Calculated properties

DFT-r2SCAN run on In2TeS (Ima2) finished: volume = 29.9 Å³ per atom
MACE-MPA-0 (machine-learned potential) run on PtCoOSe (R3m) (remark: doubtful: it relaxed to a cell whose proportions differ from the given one's by over 8%) finished: volume = 14.9 Å³ per atom
DFT-PBEsol run on TiNiGeSi (Pm), -0.8% biaxial strain in the (001) plane finished: volume = 13.8 Å³ per atom
DFT-r2SCAN run on In2Ga2As3Bi (P3m1) finished: volume = 27.9 Å³ per atom